Computed values

Compound & Space group & Case & Functional & Remark & Result \\
\hline
wolframite-type ScTaO4 & P2/c & Co on Sc's site & r²SCAN with HSE06 band edges & - & ε(3+/2+) − Ev 0.66 eV; Ec − ε(3+/2+) 5.14 eV; ε(2+/+) − Ev 0.96 eV; Ec − ε(2+/+) 4.84 eV; ε(+/0) − Ev 1.43 eV; donor ionization energy (+/0) 4.38 eV \\
Mg0.75Zn0.25SiN2 & Pna21 & random alloy & HSE06 & - & calculated energy gap 5.28 eV \\
ordered Cd0.5Zn0.5Te & I-42d, #122 & point defect In_Cd, under the most favorable growth conditions for the defect & r²SCAN+rVV10 with HSE06 band edges & - & formation energy at the VBM for charge state +1 -0.70 eV; formation energy at the VBM for charge state -1 2.82 eV \\
δ-TaN & Fm-3m & dilute Nb solute on Ta's site & r²SCAN & - & heat of solution ΔH_sol at the solubility limit 0.17 eV; volume change ΔV 0.6 Å³ per solute atom \\
gallium nitride GaN & - & Mn_Ga-F_N & HSE06 & - & total spin moment for q = +2 4 μB; total spin moment for q = +1 5 μB; total spin moment for q = -1 5 μB \\
Bi2S3O12 (01-12) & R-3, #148 & O termination above O, O, O and 2 S, from the bulk band edges & HSE06 & - & ionization energy 8.65 eV \\
zinc blende BAs & F-43m, #216 & Co diffusing interstitially, 1+ charge state, unpaired electrons: 2 & r²SCAN & - & barrier to long-range migration in three dimensions 1.92 eV \\
Y1.5Sc0.5O3 & Ia-3 & random alloy & r²SCAN & - & alloy mixing energy E_mix 23.7 meV/atom; mixing enthalpy interaction parameter 0.316 eV per shared site; ρ 4.79 g/cm³; deviation from Vegard's law, (V − V_Vegard)/V_Vegard 0.1 % \\
Bi2NdO4Br & P4/mmm, #123 & point defect V_Br, under the most favorable growth conditions for the defect & r²SCAN with HSE06 band edges & - & formation energy at the VBM for charge state +1 -1.65 eV; formation energy at the VBM for charge state 0 0.48 eV \\
ZnBeGe2As4 & I-42m, #121 & point defect C_As & r²SCAN with HSE06 band edges & - & acceptor ionization energy (0/-) 0.02 eV; Ec − ε(0/-) 0.44 eV \\
zirconium selenide ZrSe3 & P2_1/m, #11 & point defect Br_Se, reduced coordinates (0.74, 0.25, 0.45), position 2e & HSE06 & further charges may be stable & ε(+/0) − Ev 1.00 eV; donor ionization energy (+/0) 0.04 eV \\
scheelite-type BaMoO4 & I41/a & V on Mo's site & r²SCAN with HSE06 band edges & - & no. of unpaired electrons for defect charge +2 1; no. of unpaired electrons for defect charge +1 0.00; no. of unpaired electrons for defect charge 0 1; no. of unpaired electrons for defect charge -1 0.00 \\
RuAl6 intermetallic & Cmcm, #63 & (001) face, 2 Al termination above Al and, on the other side, Al termination above RuAl2 & r²SCAN & - & average surface energy 1.31 J/m²; mean surface stress (fxx + fyy)/2 (tension positive) 2.2 N/m \\
barium selenide BaSe3 & P-42_1m, #113 & (001) face, 2 Se termination above Se & r²SCAN+rVV10 & - & E − E_VBM of occupied surface states 0.42 eV; half the trace of the surface stress tensor (tensile positive) 0.5 N/m \\
indium phosphide InP & - & Ru diffusing interstitially, neutral charge state, unpaired electrons: 2 & r²SCAN & - & E_mig for diffusion in three dimensions 0.50 eV \\
IrSbTe & P2_13, #198 & self-trapped electron & r²SCAN & no self-trapped carrier was found & stabilisation energy of the self-trapped state 0.00 eV \\
Ca7Ge2NbN9 & P2_1/m, #11 & point defect V_N⁰, Wyckoff 2e, x = 0.23, y = 0.25, z = 0.74, nitrogen-rich growth conditions & r²SCAN & - & defect formation energy (no ionic relaxation) 3.04 eV; Δμ_tot 1 μB \\
CdCu2SiSeS3 (111) & Cm, #8 & S termination above Si, from the bulk band edges & HSE06 & - & ionization energy 5.95 eV \\
zinc tantalum oxide ZnTa2O6 & Imm2, #44 & (110) face, a half-occupied layer of O termination above O and Ta & r²SCAN & - & surface energy σ 1.22 J/m² \\
ordered Hf0.5Zr0.5O2 & Pc, #7 & Y_Hf-Al_Zr, chemically ordered alloy & r²SCAN & - & binding energy Eb for (Al_Zr-Y_Hf)⁰ from Al_Zr⁰ + Y_Hf⁰ (positive means attraction) 0.84 eV; binding energy Eb for (Al_Zr-Y_Hf)²⁻ from Al_Zr⁻ + Y_Hf⁻ (positive means attraction) -0.01 eV \\
strontium bismuth oxide Sr2Bi2O7 & Imma, #74 & point defect Li_Sr, site at 0 0 0, multiplicity 4, Wyckoff letter a & r²SCAN with HSE06 band edges & - & ε(+/0) − Ev 0.66 eV; donor ionization energy (+/0) 1.01 eV; acceptor ionization energy (0/-) 0.70 eV; Ec − ε(0/-) 0.96 eV \\
wurtzite BeO & P63mc & V on Be's site, in the growth that favours it most & r²SCAN with HSE06 band edges & - & formation energy (EF = Eg/2) 2.94 eV \\
V2C & Pbcn & (010) surface, ending in V2C over V2C & r²SCAN & - & out-of-plane displacement of outer vanadium atoms (positive away from the slab centre) -0.07 Å; out-of-plane displacement of outer carbon atoms (positive away from the slab centre) -0.10 Å \\
MgZn3S4 & I-42m & (110) surface, ending in Zn2S2 over MgZnS2, from the bulk band edges & HSE06 & - & ionization energy 7.07 eV \\